Calculated properties

Q: What does r²SCAN give for Nb5Cd2 (space group I4/mmm)?
A: The density is 8.632 g/cm³, the mean distance to the nearest neighbour is 2.849 Å, the lattice constant a is 3.387 Å, the lattice constant c is 23.12 Å and the mean distance from the Cd site to its 14 nearest neighbours is 3.178 Å.

Task: estimate the r²SCAN result for LiAgVF6 (space group P312) (cell parameters taken from NaLiVF6).
Answer: calculated band gap 0.00 eV

Task: estimate the HSE06+D3 result for C5N4 (space group R3c) (at 1 GPa) (remark: doubtful).
Answer: hole mass (harmonic mean over directions) 3.465 m_e

Q: What does HSEsol give for Co2Pd2Cu3 (space group Imm2) (under uniaxial strain of +1% in the [100] direction)?
A: The calculated band gap is 0.00 eV.

Task: estimate the BEEF-vdW result for Cu2VGaO4 (space group P-6m2).
Answer: volume 11.5 Å³ per atom

Q: What does HSE give for MnPdSb4 (space group P2/m) (spins parallel)?
A: The net moment is 0.42 μB per atom.

Q: What does GGA-PBEsol give for FeIr4 (space group C2/m) (under biaxial strain of -2% in the (001) plane)?
A: The volume is 13.2 Å³ per atom.

Q: What does HSE give for La4Ni6Pt2SiGe7 (space group I-42m)?
A: The density of states within about 0.4 eV of the Fermi level is 0.438 states/eV per atom.

Task: estimate the DD-r2SCANH result for Rb2MnCl6 (space group Fm-3m) (UUDD spin arrangement).
Answer: largest spin moment on one atom 3.412 μB

Task: estimate the SG4 result for Sb3Se3O (space group P6_3/m).
Answer: volume 25.3 Å³ per atom

Q: What does HLE17 give for Pb3ZnTe4 (space group R-3m)?
A: The calculated band gap is 0.46 eV.

Q: What does HSE give for MgCd3O4 (space group Pmmm) (+3% biaxial strain in (001), no Poisson relaxation)?
A: The calculated band gap is 1.16 eV.

When unstrained MnCo2Sn (Fm-3m) is measured, the saturation moment per atom is 1.27 μB.
Q: What does BLYP give for MnCo2Sn (space group Fm-3m) (under biaxial strain of +1% in the (111) plane)?
A: The net moment is 1.25 μB per atom.

Task: estimate the GGA-PBEsol result for Cr3PtAu4 (space group P2/m) (under uniaxial strain of +1.2% in the [100] direction).
Answer: net moment 0.00 μB per atom

Q: What does HSE give for C13H11Br2N2Sb (space group Cm) (remark: doubtful)?
A: The mean electron mass is 3.20 electron masses.

Q: What does r²SCAN give for CoNi3 (space group P-6m2) (under biaxial strain of +1.5% in the (0001) plane)?
A: The volume is 10.8 Å³ per atom.

Task: estimate the HSE result for Li2TaNbO6 (space group R3).
Answer: volume 10.5 Å³ per atom

Experiment gives Ni3Fe (Pm-3m) an ordered moment of 3 μB (for Fe, ordered alloy, approximate value, neutron scattering).
Task: estimate the MS2 result for L12 Ni3Fe (space group Pm-3m).
Answer: density of states within about 0.2 eV of the Fermi level 0.620 states/eV per atom, mean Fermi velocity 3.837 10⁵ m/s, spin polarisation near the Fermi level -56.90 % and largest spin moment on one atom 3.065 μB

Q: What does rev-vdW-DF2 give for Ti2Ta2Nb2C3 (space group C2/m) (under biaxial strain of +0.75% in the (001) plane)?
A: The volume is 13.8 Å³ per atom.

In the lab, unstrained Fe (bcc, Im-3m) shows an ordered moment of 2.2 μB (for Fe, 0 K, neutron diffraction) and a magnetic anisotropy constant of 0.048 MJ/m³ (300 K).
Q: What does GGA-PBEsol give for bcc Fe (space group Im-3m) (under biaxial strain of +3% in the (110) plane)?
A: The density of states within about 0.2 eV of the Fermi level is 0.936 states/eV per atom, the mean Fermi velocity is 4.037 10⁵ m/s, the spin polarisation near the Fermi level is 42.58 %, the largest spin moment on one atom is 2.167 μB, the magnetocrystalline anisotropy (positive for an easy axis) is -0.028 meV/atom and the magnetocrystalline anisotropy per volume (positive for an easy axis) is -0.398 MJ/m³.

Q: What does GGA-PBEsol give for Mn3Co5 (space group Pmm2) (+4.5% biaxial strain in the (001) plane, other dimensions held) (remark: doubtful)?
A: The net moment is 0.40 μB per atom.

Task: estimate the HSE result for HfTi2PdNi3P4 (space group Pm) (+2% biaxial strain in (001), no Poisson relaxation).
Answer: density of states within about 0.4 eV of the Fermi level 0.179 states/eV per atom, energy relative to the unstrained cell 12.87 meV/atom and mean in-plane stress, positive in tension 7.001 GPa

Task: estimate the HSE result for GeSb4S7 (space group P-3m1) (+1.5% biaxial strain in (0001), no Poisson relaxation) (remark: doubtful).
Answer: hole mass (harmonic mean over directions) 0.477 m_e

Q: What does HISS give for K2UF6 (space group P-62m)?
A: The largest spin moment on one atom is 1.710 μB.